DFT results

vdW-DF2 run on VZrGe (No. 139) finished: electronic DOS in a window of about ±0.4 eV centered on the Fermi energy = 0.653 states/eV per atom